Computed values

film of HfO2 on SiO2-covered Si(001), O atom (bonded to 3 Hf at 2.03 to 2.16 Å; 2.5 Å from the defect's centre; 3.4 Å into the amorphous HfO2 from the SiO2/HfO2 interface nearest the channel's upper face) at an O vacancy (charge 0; 2.7 Å into the amorphous HfO2 from the SiO2/HfO2 interface nearest the channel's upper face) in a stack
functional: HSE06 ΔSCF
remark: atoms' shifts narrowly missed their lab check; one small model of the interface; includes this model's interface dipole
O 1s BE shift vs. the mean BE inside defect-free a-SiO2 on the channel's top surface: -1.59 eV